Calculated properties

wurtzite cadmium monoxide, +3% (10-10) biaxial strain / vdW-DF3-opt2 / frequency of the lowest Γ-point optical mode (negative values denote imaginary frequencies) 49.51 1/cm
AlB₂P₂As (No. 44), -0.5% (100) biaxial strain / PBEsol / frequency of the lowest Γ-point optical mode (negative values denote imaginary frequencies) 97.76 1/cm / isotropic average of the lattice thermal conductivity tensor at room temperature 67.02 W/(m K) / mean κ_lat of the monoisotopic crystal at room temperature 68.28 W/(m K)
Au₂AgZn (No. 123), under 6 GPa / HSE06 / frequency of the lowest Γ-point optical mode (negative values denote imaginary frequencies) 73.36 1/cm
CsRb₂BiF₆ (No. 146), +1% (0001) biaxial strain / PBEsol / frequency of the lowest Γ-point optical mode (negative values denote imaginary frequencies) 59.36 1/cm / relative permittivity εr (electronic contribution, averaged over directions) 2.269 / long-wavelength index of refraction (isotropic average) 1.506 / double refraction (ne − no) -0.018
V₃Cu₂ (No. 139), under 4 GPa / HSE06 / frequency of the lowest Γ-point optical mode (negative values denote imaginary frequencies) 124.8 1/cm
Nb₃Ru (No. 225) / CHGNet 0.3.0 (machine-learned potential) / frequency of the lowest Γ-point optical mode (negative values denote imaginary frequencies) 64.74 1/cm
TiSn2Te6 (P-31m) / HSE06+D3(BJ) / frequency of the lowest Γ-point optical mode (negative values denote imaginary frequencies) 27.46 1/cm
Mn₂CoZn (No. 99), under 5 GPa / PET-OMat-S (machine-learned potential) / frequency of the lowest Γ-point optical mode (negative values denote imaginary frequencies) 188.3 1/cm
Al₅P₂As₂Sb (No. 160) / r2SCAN / frequency of the lowest Γ-point optical mode (negative values denote imaginary frequencies) 49.75 1/cm
K₂GaYO₄ (No. 10) / MACE-MPA-0 (machine-learned potential) / frequency of the lowest Γ-point optical mode (negative values denote imaginary frequencies) -97.90 1/cm
HgBe₃S₃Se (No. 160), +2% strain along [11-20], no Poisson relaxation / r2SCAN / frequency of the lowest Γ-point optical mode (negative values denote imaginary frequencies) 36.35 1/cm / relative permittivity εr (electronic contribution, averaged over directions) 5.896 / long-wavelength index of refraction (isotropic average) 2.428
As₅P₃ (No. 156), +3% strain along [11-20], no Poisson relaxation / rVV10 / frequency of the lowest Γ-point optical mode (negative values denote imaginary frequencies) 78.78 1/cm